{"compound": "Cs2FeO2F", "space_group": "C2221", "method": "PBE", "calculated VBM–CBM gap [eV]": 0.4}